tetragonal Se<sub>4</sub>TeZn<sub>5</sub> [No. 119]
functional: PET-OMat-S (machine-learned potential)
average volume per atom: 24.8 Å³ per atom

rhombohedral MgO<sub>2</sub>Zn [No. 160], (10-10)-plane biaxial strain: -1.5%
functional: PET-OMAD-S (machine-learned potential)
average volume per atom: 11.7 Å³ per atom